With EV93, we obtain for FePd2Se2 (Ibam, No. 72) (under uniaxial strain of -2.4% in the [010] direction) an average DOS within approximately ±0.2 eV of the Fermi level of 0.461 states/eV per atom, a spin polarisation near the Fermi level of -17.60 % and a maximum local spin moment of 0.628 Bohr magnetons. Calculations on Rh7Sn3 (C2/m, No. 12) (pressure: 6 GPa) with TASK yield an average DOS within approximately ±0.2 eV of the Fermi level of 0.557 states/eV per atom. With GGA-PBEsol, we obtain for YTi2N3 (I4/mmm, No. 139) (biaxially strained by -1% in the (001) plane) a V/N of 10.8 Å^3/atom. With PET-OMat-S (machine-learned potential), we obtain for V3Cr3Ge2 (R32) an E_f of -0.27 eV/atom. With r²SCAN, we obtain for HfFe2O (Cmmm) (spins parallel) a net magnetic moment μ of 1.41 μB/atom. Calculations on Nb4SnC3 (P63/mmc, No. 194) with GGA-PBEsol yield a V/N of 13.2 Å^3/atom. With HSE06, we obtain for Ir7Zn (Fm-3m) a V/N of 13.9 Å^3/atom. With r2SCAN+D3(BJ), we obtain for phosphorus trifluoride (PF3) (Ama2, No. 40) (+1.5% biaxial strain parallel to (100), zero out-of-plane strain) an average electron effective mass of 2.01 m_0. Calculations on CrTl (Fd-3m, No. 227) with GGA-PBEsol yield a lowest Γ-point phonon frequency excluding acoustic modes (imaginary reported as negative) of 69.59 cm^-1. With GGA-PBEsol, we obtain for SrLi2SiTe4 (I222) an average electron effective mass of 0.31 m_0. With HSE06, we obtain for Na2LaYS4 (P2/m, No. 10) a V/N of 24.1 Å^3/atom. With PET-MAD-S 1.6 (machine-learned potential), we obtain for Sc4Te3Se (Fm-3m, No. 225) (remark: doubtful) a V/N of 24.3 Å^3/atom. With CHGNet 0.3.0+D3(BJ) (machine-learned potential), we obtain for hexagonal delafossite ScCuO2 ([1-100], [11-20] shear strain component = +3.6%) a strain energy E_s of 2.206 meV per atom and a shear stress component of 1.546 GPa. With GGA-PBEsol, we obtain for NaRhF6 (R-3, No. 148) (remark: doubtful: the cell may not be fully relaxed) a V/N of 14.7 Å^3/atom. With AK13, we obtain for SnZnSeTe (P63mc, No. 186) a one-third of the trace of the high-frequency dielectric tensor of 7.572 and a n_avg (long-wavelength limit, mean over directions) of 2.752. Calculations on TiAlN2 (Cm, No. 8) with MACE-MPA-0 (machine-learned potential) yield a bulk modulus B_0 of 192 GPa. With vdW-DF2, we obtain for V12Sn2SiGe (Fm-3) (on the lattice of V12Mo2SiGe) an average DOS within approximately ±0.4 eV of the Fermi level of 1.286 states/eV per atom. With GGA-PBEsol, we obtain for PtHg7 (Fm-3m) an average DOS within approximately ±0.2 eV of the Fermi level of 0.469 states/eV per atom. With r²SCAN, we obtain for B7NAs6 (I-4m2) (on the lattice of B7NP6) a calculated band gap of 0.16 eV. Calculations on AlYMg2 (Fm-3m, No. 225) with GGA-PBEsol (remark: without LO-TO splitting) yield a highest phonon wavenumber at q = 0 (without LO–TO splitting) of 263 cm^-1. With GGA-PBEsol, we obtain for AgCu2GaS4 (Pmn21, No. 31) an E_f of -0.34 eV/atom. With HSE06, we obtain for CaPb2S3 (I4/mmm, No. 139) an E_f of -1.12 eV/atom. With r²SCAN, we obtain for Cs2KInH4 (Cm, No. 8) a calculated min. direct gap of 1.722 eV. With SevenNet-0 (machine-learned potential), we obtain for Cd2WMoN4 (P-6m2, No. 187) (remark: doubtful: it relaxed to a cell whose proportions differ from the given one's by over 8%) an E_f of 0.02 eV/atom.